trigonal In3Se2S (space group P3m1, no. 156), neutral indium antisite on the selenium site (InSe) (site 4 of 4), 48 atoms per supercell
functional: B3PW91
remark: doubtful: the moment doesn't fit the electron count, so bands are partly filled on this k-mesh
calculated highest occupied to lowest unoccupied eigenvalue gap: 0.000 eV
net spin magnetisation per cell: 0.500 μB
largest local spin magnetic moment μ_spin: 0.104 μB

tetragonal TiRu2Pt2Al3 (space group P4mm, no. 99), (110) face, 8.7 Å thick film
functional: HSE
calculated band gap: 0.00 eV

monoclinic Hf2TiCu4Si4 (space group C2/m, no. 12), neutral copper antisite on the silicon site (CuSi) (next to 2 Cu, 4 Hf, 1 Si and 2 Ti), 33 atoms per supercell
functional: r2SCAN+rVV10
electronic density of states near the Fermi level (within about 0.4 eV): 0.382 states/eV per atom

Ga5P4Sb (space group I-4), (100) surface, 13.2 Å film
functional: HSE
CBM depth below vacuum: 3.32 eV

orthorhombic Cu2SiS3 (space group Cmc21, no. 36), nickel atom occupying a copper lattice site (NiCu), on 1 of 12 sublattice sites
functional: GGA-PBEsol
calculated highest occupied to lowest unoccupied eigenvalue gap: 0.000 eV

CsRbSb2S4 (space group C2), (100) surface, 11.8 Å film
functional: vdW-DF-C09
ionization potential: 4.35 eV

wolframite-type nickel(II) molybdate (space group P2/c, no. 13), silicon atom occupying a molybdenum lattice site (SiMo), on 1 of 4 sublattice sites
functional: r2SCAN+rVV10
remark: not the ground state
net spin magnetisation per cell: 6.001 μB
largest local spin magnetic moment μ_spin: 1.535 μB

Zr3Sn (space group Pm-3m)
functional: r2SCAN+SOC
electronic density of states near the Fermi level (within about 0.2 eV): 1.086 states/eV per atom
average band velocity magnitude at E_F: 3.019 10⁵ m/s

monoclinic ScAl2N3 (space group Cm, no. 8), neutral fluorine at an interstitial site (F_i), 36-atom cell, chemical potentials of the pure elements
functional: LDA
remark: doubtful: it includes the strain energy of another functional's geometry
E_form: -1.14 eV

monoclinic AgAuSb2Te2 (space group Cm, no. 8)
functional: MS0
electronic density of states near the Fermi level (within about 0.4 eV): 0.332 states/eV per atom
excess enthalpy over a mechanical mixture of C2/m AgSbTe and C2/m AuSbTe: 9.888 meV atom⁻¹

LaRuFeP2 (space group I-4m2), Zr substituting for La, 1 in 5
functional: GGA-PBEsol
electronic density of states near the Fermi level (within about 0.4 eV): 0.546 states/eV per atom

Pd3Te8 (space group R-3), neutral Pd vacancy, 33-atom cell
functional: r²SCAN
mean radial shift ⟨Δr⟩ of the defect's first neighbours (negative if inward): 0.028 angstrom
largest displacement of a host atom: 0.066 angstrom

monoclinic In2S3 (diindium trisulfide) (space group Cm, no. 8), free-standing 2D crystal, 1-layer-thick film
functional: r2SCAN+D3(BJ)
cleaving energy: 0.29 J/m^2

rhombohedral Sr2NiGe (space group R3m, no. 160), (11-20) face, 4.2 Å thick film
functional: HSE
E_vac − E_F: 2.83 eV

monoclinic Sr2Ag2ZrSe4S (space group Cm, no. 8)
functional: r²SCAN
atomic volume: 24.9 A^3/atom

hexagonal NbPtCu (space group P-6m2, no. 187)
functional: LDA
remark: doubtful: it includes the strain energy of another functional's geometry
heat of formation: -0.39 eV/atom

MgHg4Te5 (space group Cm), neutral Mg interstitial, 30-atom cell, from the pure elements
functional: r2SCAN+SOC
remark: doubtful: it includes the strain energy of another functional's geometry
E_form: 0.61 eV

beta-dialuminium titanium pentaoxide
functional: RS-DDH
calculated largest eigenvalue gap in the neighborhood of the Fermi level: 5.702 eV
calculated highest occupied to lowest unoccupied eigenvalue gap: 5.702 eV

rhombohedral CdHgS2 (space group R-3m, no. 166), (10-10) face, 7.1 Å thick film
functional: HSE
CBM depth below vacuum: 4.47 eV

tetragonal MgSc2Au (space group P4/mmm, no. 123), silver atom occupying a magnesium lattice site (AgMg), doped with 12.5% silver
functional: HSE
electronic density of states near the Fermi level (within about 0.4 eV): 0.380 states/eV per atom

trigonal CoAgAl2 (space group P-3m1, no. 164)
functional: GGA-PBEsol
remark: without LO-TO splitting
maximum zone-center phonon frequency (no LO-TO splitting): 356 1/cm

tetragonal NdIrSi3 (space group I4mm, no. 107)
functional: GGA-PBEsol
net spin moment: 0.65 μB per atom

orthorhombic Sr2LaMg3Pd6Hg3 (space group F222, no. 22)
functional: SevenNet-0 (machine-learned potential)
isotropic aggregate V_S: 1.472 km/s
Debye temperature from elastic constants: 175.3 K

monoclinic Rb2CdZn2O4 (space group C2/m, no. 12)
functional: HSE
calculated lowest direct band-gap energy E_dir: 2.533 eV